DFT results

According to r²SCAN+rVV10, the reaction TiCl4 → TiCl3* + Cl* (dissociative adsorption) on bare GaN(10-10) (0.99 nm² cell) (remark: other bonds change too; the saddle covers only a later part of the step) has a Ti-N distance at the transition state (a bond that the reaction forms) of 2.02 Å, a Cl-Ga distance at the transition state (a bond that the reaction forms) of 2.19 Å and a Ti-Cl distance at the transition state (a bond that the reaction breaks) of 3.07 Å.